DFT results

B2AsSb in P-4m2, -2.25% uniaxial strain along [001], other dimensions held
functional: r²SCAN
nearest-neighbor distance averaged over all atoms: 2.133 angstrom
distance from boron to the closest atom in its first coordination shell: 2.104 angstrom
distance from boron to the furthest atom in its first coordination sphere: 2.220 angstrom

δ-WN in No. 187, +3.6% shear deformation between [1$\bar{1}$00] and [11$\bar{2}$0]
functional: r²SCAN
nearest-neighbor distance averaged over all atoms: 2.178 angstrom
distance from tungsten to the closest atom in its first coordination shell: 2.178 angstrom
distance from tungsten to the furthest atom in its first coordination sphere: 2.205 angstrom

Ba$_6$InGaO$_{10}$ in No. 121, +3% biaxial strain parallel to (001), zero out-of-plane strain
functional: r²SCAN
nearest-neighbor distance averaged over all atoms: 2.293 angstrom
distance from indium to the closest atom in its first coordination shell: 2.041 angstrom
distance from indium to the furthest atom in its first coordination sphere: 2.041 angstrom

Na$_3$PSe$_4$ in No. 31, lattice parameters set to Ag$_3$PSe$_4$ values
functional: r²SCAN
nearest-neighbor distance averaged over all atoms: 2.435 angstrom
mean distance d$_{avg}$ of the 6 nearest atoms from the Na site: 2.994 angstrom

AgCu$_2$Al in No. 40, lattice parameters set to AgCu$_2$Sn values
functional: r²SCAN
nearest-neighbor distance averaged over all atoms: 2.680 angstrom
mean distance d$_{avg}$ of the 12 nearest atoms from the Al site: 2.824 angstrom

IrAu$_3$ in No. 139, lattice parameters set to IrPt$_3$ values
functional: r²SCAN
nearest-neighbor distance averaged over all atoms: 2.764 angstrom
mean distance d$_{avg}$ of the 12 nearest atoms from the Au site: 2.768 angstrom

Ru$_2$O$_3$ in No. 15, lattice parameters set to Nb$_2$O$_3$ values
functional: GGA-PBEsol
nearest-neighbor distance averaged over all atoms: 2.022 angstrom
mean distance d$_{avg}$ of the 6 nearest atoms from the Ru site: 2.117 angstrom

Y$_{10}$PN in No. 10, +3% biaxial strain parallel to (001), zero out-of-plane strain
functional: r²SCAN
nearest-neighbor distance averaged over all atoms: 3.074 angstrom
distance from yttrium to the closest atom in its first coordination shell: 2.465 angstrom
distance from yttrium to the furthest atom in its first coordination sphere: 3.958 angstrom

IrCoGeSi in No. 31, lattice parameters set to IrPdGeSi values
functional: r²SCAN
nearest-neighbor distance averaged over all atoms: 2.395 angstrom
mean distance d$_{avg}$ of the 10 nearest atoms from the Co site: 2.692 angstrom

GeS$_2$ in No. 137, +3.6% shear deformation between [100] and [001]
functional: r2SCAN+D3(BJ)
nearest-neighbor distance averaged over all atoms: 2.232 angstrom
distance from sulfur to the closest atom in its first coordination shell: 2.231 angstrom
distance from sulfur to the furthest atom in its first coordination sphere: 2.235 angstrom

NbPd$_2$ in No. 71, -3% biaxial strain parallel to (100), zero out-of-plane strain
functional: r²SCAN
nearest-neighbor distance averaged over all atoms: 2.719 angstrom
distance from niobium to the closest atom in its first coordination shell: 2.719 angstrom
distance from niobium to the furthest atom in its first coordination sphere: 2.827 angstrom

MgZn2Cl6 in C2/m, on the lattice of MgCd2Cl6
functional: r2SCAN+D3(BJ)
nearest-neighbor distance averaged over all atoms: 2.512 angstrom
mean distance d$_{avg}$ of the 6 nearest atoms from the Zn site: 2.518 angstrom

BeZnTe2 in P3m1, -2.25% biaxial strain in the (0001) plane, other dimensions held
functional: r²SCAN
nearest-neighbor distance averaged over all atoms: 2.476 angstrom
distance from tellurium to the closest atom in its first coordination shell: 2.436 angstrom
distance from tellurium to the furthest atom in its first coordination sphere: 2.606 angstrom

Hf$_2$PtPd in No. 65, lattice parameters set to Ti$_2$PtPd values
functional: r²SCAN
nearest-neighbor distance averaged over all atoms: 2.772 angstrom
mean distance d$_{avg}$ of the 12 nearest atoms from the Hf site: 2.788 angstrom

KRbMg$_3$GeP$_4$ in No. 3, +2.4% [001] uniaxial strain, lateral dimensions fixed
functional: HSE
nearest-neighbor distance averaged over all atoms: 2.688 angstrom
distance from phosphorus to the closest atom in its first coordination shell: 2.400 angstrom
distance from phosphorus to the furthest atom in its first coordination sphere: 2.679 angstrom

KNa2ZnH5 in Immm, -1.5% biaxial strain in the (001) plane, other dimensions held
functional: r²SCAN
nearest-neighbor distance averaged over all atoms: 2.061 angstrom
distance from potassium to the closest atom in its first coordination shell: 2.746 angstrom
distance from potassium to the furthest atom in its first coordination sphere: 2.847 angstrom

ZrNiSi in No. 186, lattice parameters set to TiNiSi values
functional: GGA-PBEsol
nearest-neighbor distance averaged over all atoms: 2.371 angstrom
mean distance d$_{avg}$ of the 14 nearest atoms from the Zr site: 2.745 angstrom

MoPt in Pmma, -2.4% biaxial strain in the (010) plane, other dimensions held
functional: r²SCAN
nearest-neighbor distance averaged over all atoms: 2.698 angstrom
distance from platinum to the closest atom in its first coordination shell: 2.702 angstrom
distance from platinum to the furthest atom in its first coordination sphere: 2.782 angstrom

LiHSe in No. 9, +1.6% [001] uniaxial strain, lateral dimensions fixed
functional: HSE
nearest-neighbor distance averaged over all atoms: 1.854 angstrom
distance from hydrogen to the closest atom in its first coordination shell: 1.468 angstrom
distance from hydrogen to the furthest atom in its first coordination sphere: 1.468 angstrom

YInGa$_2$N$_4$ in No. 82, -3.6% biaxial strain parallel to (001), zero out-of-plane strain
functional: r²SCAN
nearest-neighbor distance averaged over all atoms: 1.976 angstrom
distance from indium to the closest atom in its first coordination shell: 2.125 angstrom
distance from indium to the furthest atom in its first coordination sphere: 2.125 angstrom

SnGeSi in No. 156, +2% biaxial strain parallel to (0001), zero out-of-plane strain
functional: r²SCAN
nearest-neighbor distance averaged over all atoms: 2.525 angstrom
distance from silicon to the closest atom in its first coordination shell: 2.359 angstrom
distance from silicon to the furthest atom in its first coordination sphere: 2.612 angstrom

YCoSi$_2$ in No. 63, lattice parameters set to LaCoSi$_2$ values
functional: GGA-PBEsol
nearest-neighbor distance averaged over all atoms: 2.509 angstrom
mean distance d$_{avg}$ of the 15 nearest atoms from the Y site: 3.169 angstrom

Mg$_3$Te$_2$S in No. 9, +1.5% biaxial strain parallel to (001), zero out-of-plane strain
functional: r²SCAN
nearest-neighbor distance averaged over all atoms: 2.602 angstrom
distance from magnesium to the closest atom in its first coordination shell: 2.502 angstrom
distance from magnesium to the furthest atom in its first coordination sphere: 2.843 angstrom

In$_4$AlAs$_5$ in No. 160, lattice parameters set to In$_4$AlP$_5$ values
functional: HSE
nearest-neighbor distance averaged over all atoms: 2.497 angstrom
mean distance d$_{avg}$ of the 4 nearest atoms from the As site: 2.520 angstrom

Ga$_2$NSb in No. 26, +2.4% [100] uniaxial strain, lateral dimensions fixed
functional: r²SCAN
nearest-neighbor distance averaged over all atoms: 2.177 angstrom
distance from antimony to the closest atom in its first coordination shell: 2.615 angstrom
distance from antimony to the furthest atom in its first coordination sphere: 2.702 angstrom

BaPdZn$_2$Si in No. 107, +1.5% shear deformation between [110] and [001]
functional: r²SCAN
nearest-neighbor distance averaged over all atoms: 2.688 angstrom
distance from zinc to the closest atom in its first coordination shell: 2.551 angstrom
distance from zinc to the furthest atom in its first coordination sphere: 2.673 angstrom

ScVO$_4$ in No. 63, lattice parameters set to AlVO$_4$ values
functional: r²SCAN
nearest-neighbor distance averaged over all atoms: 1.739 angstrom
mean distance d$_{avg}$ of the 6 nearest atoms from the Sc site: 2.024 angstrom

In$_2$Al$_2$PAs$_3$ in No. 160, lattice parameters set to In$_2$Al$_2$PSb$_3$ values
functional: r²SCAN
nearest-neighbor distance averaged over all atoms: 2.624 angstrom
mean distance d$_{avg}$ of the 4 nearest atoms from the As site: 2.714 angstrom

ferroelectric LiNbO$_3$, +1% biaxial strain parallel to (0001), zero out-of-plane strain
functional: r²SCAN
nearest-neighbor distance averaged over all atoms: 1.921 angstrom
distance from oxygen to the closest atom in its first coordination shell: 1.880 angstrom
distance from oxygen to the furthest atom in its first coordination sphere: 2.251 angstrom

orthorhombic SiS$_2$, +3.6% shear deformation between [100] and [010]
functional: r2SCAN+D3(BJ)
nearest-neighbor distance averaged over all atoms: 2.128 angstrom
distance from silicon to the closest atom in its first coordination shell: 2.128 angstrom
distance from silicon to the furthest atom in its first coordination sphere: 2.129 angstrom

GaAlBiSb in No. 9, +4.5% shear deformation between [001] and [010]
functional: r²SCAN
nearest-neighbor distance averaged over all atoms: 2.677 angstrom
distance from bismuth to the closest atom in its first coordination shell: 2.719 angstrom
distance from bismuth to the furthest atom in its first coordination sphere: 2.772 angstrom

LuPd2Ag in P4/mmm, on the lattice of ScPd2Ag
functional: r²SCAN
nearest-neighbor distance averaged over all atoms: 2.808 angstrom
mean distance d$_{avg}$ of the 12 nearest atoms from the Lu site: 2.847 angstrom